Calculations on a-Ti<sub>0.6</sub>Ca<sub>0.4</sub>O<sub>1.6</sub> on ML MoS<sub>2</sub> with dielectric-dependent PBE0 (remark: a learned potential made the glass; this method failed its lab check) yield a calculated E<sub>g</sub>,ins of 5.488 eV.
Calculations on Tm on 6H-SiC (000-1) with r2SCAN meta-GGA yield an interfacial energy of 1.03 J m⁻².
With r2SCAN with HSE06 band edges, we obtain for a largely disordered HfIr electrode on a-Al<sub>2</sub>O<sub>3</sub> (remark: a learned potential made the glass; doubtful) a p-type Schottky barrier height of 4.457 eV.
With r2SCAN+rVV10, we obtain for TiN (001) deposited on BaWO<sub>4</sub> (101) (scheelite structure) (remark: this method failed a lab check: a work of adhesion's change between two substrates) an ideal work of separation of 0.52 J m⁻², a W<sub>ad</sub> (capped at 2γ_metal) of 0.52 J m⁻² and an equilibrium contact angle of 135 deg.
With r2SCAN+rVV10, we obtain for YGe (111) (Cmcm) on top of Na<sub>2</sub>HgO<sub>2</sub> (001) (I4/mmm) (remark: this method failed a lab check: work of separation) an ideal work of separation of 0.73 J m⁻².
With r2SCAN with HSE06 band edges, we obtain for a crystalline Pd electrode on a-Al<sub>2</sub>O<sub>3</sub> (remark: a learned potential made the glass; doubtful) a p-type Schottky barrier height of 3.291 eV.
Calculations on Pd<sub>3</sub>P on 3C-SiC (001) with r2SCAN with HSE06 band edges (remark: this method failed its lab check) yield an n-type Schottky barrier height of 0.65 eV and a p-type Schottky barrier height of 1.58 eV.
Calculations on the Zn<sub>0.4375</sub>Mg<sub>0.5625</sub>S<sub>0.875</sub>Se<sub>0.125</sub>/Ge heterojunction, pseudomorphic on Ge(110) with HSE06 with spin–orbit coupling (remark: this method failed a lab check: barrier for electrons) yield a conduction band offset E<sub>c</sub>(Ge) − E<sub>c</sub>(Zn<sub>0.4375</sub>Mg<sub>0.5625</sub>S<sub>0.875</sub>Se<sub>0.125</sub>) of -0.216 eV.